DFT results

## MgBe2N2 in P-3m1
a fit to the RPA's screening (on r2SCAN's bands) results
range-separation parameter μ: 1.46 Å⁻¹

## MgBeSi2As4 in I-4
TASK results
theoretical bandgap: 2.00 eV